Simulation summary

Formula, System, Functional, Remark, Effective correlation energy U [eV]
O_i in amorphous InGaZnO4 with a low mass density of 5.24 g/cm³, "at a site where it rests at charge 0 as a peroxide ion, with O bonded to Ga at 1.91 Å, Ga at 1.95 Å, and O bonded to In at 2.17 Å", HISS, "a learned potential made the glass; not checked against measurements, and a related check on crystals missed; a single hole may be bound too weakly; one site in one model; a lower form of another sort isn't counted", -0.55